Computed values

Compound; Symmetry; Case; Theory; Remark; ω_max(Γ) [cm-1]
titanium molybdenum tantalum silicide (TiMo₂TaSi₄); Pmm2, no. 25; uniaxially strained by -3% along [010]; r2SCAN meta-GGA; without LO-TO splitting; 440
zirconium niobium arsenide (ZrNbAs); I4/mmm, no. 139; -1.6% equibiaxial strain in (001); DFT (PBEsol); without LO-TO splitting; 294
BaSrGe; F-43m; on the lattice of BaSrSi; DFT-LDA; without LO-TO splitting; 121
NaMgAsO4; I-4; -; MACE-MPA-0 (machine-learned potential); without LO-TO splitting; 805
Br₂Sr₂Te; R3̄m, no. 166; uniaxially strained by +0.75% along [0001]; rev-vdW-DF2; without LO-TO splitting; 159
intermetallic Lu₂IrNi₃; R3̄m, no. 166; lattice parameters set to Sc₂IrNi₃ values; r2SCAN meta-GGA; without LO-TO splitting; 331
SSeSi; Ima2, no. 46; 8 GPa; optB86b-vdW; without LO-TO splitting; 587
ordered Cd₀.₇₅Zn₀.₂₅Te; Amm2, no. 38; uniaxially strained by -3% along [100]; DFT (PBEsol); without LO-TO splitting; 167
calcium copper phosphide (CaCu₄P₂); R3̄m, no. 166; +1% equibiaxial strain in (0001); r2SCAN meta-GGA; without LO-TO splitting; 296
BFS; P2₁/m, no. 11; -; r2SCAN+D3(BJ); without LO-TO splitting; 1269
BaCdAl; I4/mmm; on the lattice of BaMgAl; PET-OMAD-S (machine-learned potential); without LO-TO splitting; 222
intermetallic AgY₂; P4/mmm, no. 123; -; PET-MAD-S 1.6 (machine-learned potential); without LO-TO splitting; 141
intermetallic VNi; P4/mmm, no. 123; -; SOGGA11; without LO-TO splitting; 254
LiHgBr3; C2/m; -0.5% biaxial strain in the (001) plane; CHGNet 0.3.0+D3(BJ) (machine-learned potential); without LO-TO splitting; 240
wurtzite beryllium sulphide; -; 4.5 GPa; PET-OMat-S (machine-learned potential); without LO-TO splitting; 632
sodium aluminum phosphide (Na₃AlP₂); Ibam, no. 72; -; r2SCAN meta-GGA; without LO-TO splitting; 409